First-principles data

compound  space group  functional  remark  E_f [eV/atom]
Sb6S4Te5  Cm  HSE06+D3(BJ)  doubtful: it includes the strain energy of another functional's geometry  -0.2
rhombohedral Cl₄CuLi₃  R3m  PBEsol  -  -1.5